GGA-PBEsol gives GdCu5 (P6/mmm) (+2% uniaxial strain along [11-20], other dimensions held) an avg. NN distance rNN of 2.546 angstrom, a minimum distance from Cu to its nearest neighbors of 2.471 angstrom and a distance from Cu to its farthest first-shell neighbor of 2.544 angstrom.
vdW-DF-cx predicts that cubic K2SnBr6 has a cell volume per atom of 32.6 Å³ per atom.
PET-OMat-S+D3(BJ) (machine-learned potential) predicts that Ga5P4As (I-4) has an elastic stiffness c44 of 62.40 GPa, a ν_VRH of 0.243, a Vickers hardness predicted by an empirical model of 7.306 GPa, a longitudinal sound speed in the polycrystalline material of 5.693 km/s, a vt (polycrystal) of 3.318 km/s and an elastic-constant Debye temperature TD of 399.2 K.
GGA-PBE gives Mo6CoIr (Pm-3) (-0.75% biaxial strain in the (111) plane) a cell volume per atom of 15.0 Å³ per atom.